ordered NbTe1.25S0.75 (space group Cm) | rSCAN (remark: doubtful: it includes the strain energy of another functional's geometry) | formation energy from the elements: -0.7 eV per atom
BeZn4SeTe4 (space group Imm2), +1.5% biaxial strain in the (001) plane | PET-OMAD-S+D3(BJ) (machine-learned potential) | E_strain: 2.324 meV per atom | average in-plane stress (tensile positive): 1.025 GPa
HfZrPtSe6 (space group P3m1), -1% biaxial strain in the (0001) plane | r2SCAN+rVV10 | unit-cell edge length a: 3.708 Å | unit-cell parameter c: 18.00 Å | crystal density: 7.274 g cm⁻³ | mean distance to the closest neighbouring atom: 2.615 Å | shortest Hf–X distance (X in the first shell): 2.659 Å | maximum first-shell Hf–neighbour separation r_max: 2.660 Å
ordered In0.75Al0.25As0.5Sb0.5 (space group Cmm2), +0.5% uniaxial strain along [010] | r2SCAN | softest optical mode frequency at q = 0 (negative if unstable): 46.02 cm⁻¹
Mg5ZnO6 (space group Amm2) | r2SCAN | average volume per atom: 11 A^3/atom
Cs2CdO2 (space group I4/mmm), on the lattice of Rb2CdO2 | HSE06 | theoretical minimum direct band gap: 3.152 eV
Lu2O3 (space group Pnma), on the lattice of Y2O3 | HSE06 | theoretical minimum direct band gap: 4.649 eV; vs expt.: unstrained Lu2O3 (Ia-3): band gap 5.5 eV
IrRhAl2 (space group Cmme) | BEEF-vdW | electronic density of states near the Fermi level (within about 0.2 eV): 0.525 states/eV per atom
Rh2PdAl (space group P4/mmm), on the lattice of Rh2CuAl | MACE-MPA-0 (machine-learned potential) (remark: without LO-TO splitting) | maximum zone-center phonon frequency (no LO-TO splitting): 313 cm⁻¹
BeZnSe2 (space group Pmc2_1) | r2SCAN | crystal density: 4.859 g cm⁻³ | mean distance to the closest neighbouring atom: 2.292 Å | unit-cell edge length a: 3.803 Å | b: 6.639 Å | unit-cell parameter c: 6.290 Å | mean separation ⟨d⟩ between selenium and its 4 closest neighbors: 2.348 Å
RuIrGa2 (space group P4/mmm) | PET-OMAD-S (machine-learned potential) | single-crystal elastic constant C44: 98.86 GPa | ν_VRH: 0.314 | longitudinal wave speed c_L in a polycrystal: 5.033 km s⁻¹ | polycrystalline shear wave velocity: 2.622 km s⁻¹ | Θ_D (elastic): 366.9 K
InAl2P3 (space group I-4m2), +2% biaxial strain in the (001) plane | PBEsol on HSE06 bands + SOC | orientation-averaged electron mobility at room temperature: 354.0 cm²/Vs | mean mobility of electrons parallel to the strained plane at room temperature: 458.6 cm²/Vs | electron drift mobility at room temperature, perpendicular to the strain plane: 144.9 cm²/Vs | directionally averaged hole mobility at room temperature: 91.58 cm²/Vs | average hole drift mobility in the plane of strain at room temperature: 91.28 cm²/Vs | hole drift mobility perpendicular to the plane of strain (T = 300 K): 92.17 cm²/Vs